Diffusion of interstitial boron in Ru in P6$_{3}$/mmc (at the top of the highest barrier on the 3D diffusion pathway, 6 Ru neighboring B) was studied in r²SCAN, where its shortest B-Ru distance equals 1.82 Å, its distance of B from the nearest ideal Ru site equals 1.32 Å and its length of B's hop equals 2.70 Å.